First-principles data

a-SiO2 slab with 4.1 surface OH per nm², reaction Mo(MeCp)(CO)2(NO) → Mo(MeCp)(CO)(NO)* + CO (Mo(MeCp)(CO)2(NO) = dicarbonyl(methylcyclopentadienyl)(nitrosyl)molybdenum) at a full inhibitor layer of bis(dimethylamino)dimethylsilane (bound by SiMe2(NMe2)2 + H* → SiC4H12N* + C2H7N; 2.1 per nm²), less one molecule per cell,, 1.45 nm² of surface per supercell by r2SCAN+rVV10 (remark: one patch of a glass that a learned potential made; the reference layer relaxed to a lower form; the slab has a lower form) -> r‡(Mo–O) for the reacting atoms 2.54 Å, r‡(Mo–C) for the reacting atoms 2.98 Å
a-Al2O3 slab with 7.2 surface OH per nm², reaction MoCl5 → MoCl4* + Cl* at a full inhibitor layer of (dimethylamino)dimethyl(3,3,3-trifluoropropyl)silane (bound by SiMe2(C2H4CF3)(NMe2) + H* → SiC5H10F3* + C2H7N; 1.8 per nm²), 1.11 nm² of surface per supercell by r2SCAN+rVV10 (remark: an unconfirmed saddle; one patch of a glass that a learned potential made; other bonds change too; the slab has a lower form) -> r‡(Mo–O) for the reacting atoms 1.94 Å, r‡(Cl–Al) for the reacting atoms 2.38 Å, r‡(Mo–Cl) for the reacting atoms 2.51 Å, r‡(O–Al) for the reacting atoms 2.06 Å
hydroxylated wz-ZnO(0001) slab with a bridging OH surface density of 5.6 nm⁻², reaction MoCl5 → MoCl4* + Cl* at a full inhibitor layer of (dimethylamino)trimethylsilane (bound by SiMe3(NMe2) + H* → SiC3H9* + C2H7N; 2.8 per nm²), 1.44 nm² of surface per supercell by r2SCAN+rVV10 (remark: the polar slab has an unscreened field) -> r‡(Mo–O) for the reacting atoms 1.96 Å, r‡(Cl–Zn) for the reacting atoms 3.16 Å, r‡(Mo–Cl) for the reacting atoms 2.41 Å, r‡(O–Zn) for the reacting atoms 2.57 Å
clean molybdenum (110) surface, reaction MoO2Cl2 → MoOCl2* + O* at a full inhibitor layer of CF3C2H4SH (bound by CF3C2H4SH → C3H4SF3* + ½ H2; 5.9 per nm²), less one molecule per cell,, 1.54 nm² of surface per supercell by r2SCAN+rVV10 (remark: the inhibitors move aside, over an unknown barrier; the reference layer relaxed to a lower form) -> shorter of the two reacting Mo-O distances at the TS 2.02 Å, longer of the two Mo-O distances involved in the reaction at the transition state 3.46 Å
clean platinum (111) surface, reaction [C2H3O2]* + MoO2Cl2 → Cl* + [C2H3O2]MoO2Cl* at a full inhibitor layer of acetic acid (bound by AcOH → C2H3O2* + ½ H2; 7.2 per nm²), 1.67 nm² of surface per supercell by r2SCAN+rVV10 -> r‡(Mo–O) for the reacting atoms 1.95 Å, r‡(Mo–Cl) for the reacting atoms 3.13 Å, r‡(Cl–Pt) for the reacting atoms 3.36 Å, r‡(O–Pt) for the reacting atoms 3.92 Å
clean rhodium (111) surface, reaction MoO2Cl2 → MoOCl2* + O* at a full inhibitor layer of (dimethylamino)trimethylsilane (bound by SiMe3(NMe2) → SiC5H14N* + ½ H2; 2.0 per nm²), 0.99 nm² of surface per supercell by r2SCAN+rVV10 (remark: r2SCAN+rVV10's magnetism here may be an artefact; the inhibitors move aside, over an unknown barrier) -> r‡(Mo–O) for the reacting atoms 2.86 Å, r‡(O–Rh) for the reacting atoms 1.97 Å